Computed values

1. Hf2 N5 Nb1 W2 (Cm, #8): WC theoretical E_gap 0.00 eV
2. CuAlMo2Se8 (P2): rSCAN theoretical E_gap 0.00 eV
3. Ge1 O8 Zr3 (Amm2, #38), on the lattice of Zr3HfO8: HSE06@PBE theoretical E_gap 3.70 eV
4. In1 O3 Sc1 (P6₃/mmc, #194), on the lattice of InGaO3: GW (G0W0@PBE) theoretical E_gap 4.38 eV
5. Al3 As2 Sb1 (P3m1, #156): r²SCAN theoretical E_gap 1.05 eV
6. B2 In1 N3 (P3m1, #156), -3.6% uniaxial strain along [0001], other dimensions held: HSEsol theoretical E_gap 1.38 eV
7. LuAlO₃ (LuAP) (P6₃/mmc, #194): HSE06@PBE theoretical E_gap 5.50 eV
8. cubic cesium lead chloride (Pm-3m, #221): r2SCAN+D3(BJ) theoretical E_gap 2.53 eV
9. Ag1 Cl2 Cu1 (P-4m2, #115), at 2 GPa: LDA (VWN) theoretical E_gap 0.27 eV
10. Bi1 Li6 P1 (P-6m2, #187), +0.75% biaxial strain in the (0001) plane: GW (G0W0@PBE) theoretical E_gap 0.88 eV
11. I6 Pb2 Zn1 (P3m1, #156): PBE+D3(BJ) theoretical E_gap 1.41 eV
12. Br3 Cl3 Sb2 (Pm, #6): r²SCAN theoretical E_gap 3.15 eV
13. Si1 Sn1 (P3m1, #156), +3% biaxial strain in the (0001) plane: revPBE theoretical E_gap 0.00 eV
14. NbTi3C4 (Pmmm), +1.2% biaxial strain in the (001) plane: GGA-PBE theoretical E_gap 0.00 eV
15. La4Rh3 (I-43d), +1.5% biaxial strain in the (110) plane: LAK theoretical E_gap 0.00 eV
16. La1 Mg1 Mo1 O6 Rb1 (F-43m, #216): vdW-DF-cx theoretical E_gap 1.92 eV